DFT results

## Σ = 29 [11$\bar{2}$] (423) symmetrical tilt boundary of f.c.c. rhodium
DFT-PBEsol results
remark: the same calculation in r2SCAN missed its lab check
grain boundary energy per unit area: 1.513 J/m^2

## Σ5 (430)/(100)[001] asymmetric tilt grain boundary in fcc Cu
DFT-r2SCAN results
remark: this method missed its lab check
grain boundary energy per unit area: 1.014 J/m^2
ΔV/A: 0.31 angstrom

## Σ41 (540)[001] symmetric tilt grain boundary in bcc Mo
RPBE results
remark: the same calculation in r2SCAN missed its lab check
grain boundary energy per unit area: 1.313 J/m^2

## the Σ21 (541)[-111] symmetric tilt grain boundary in CsCl-type IrAl
RPBE results
remark: not checked against measurements
grain boundary energy per unit area: 1.088 J/m^2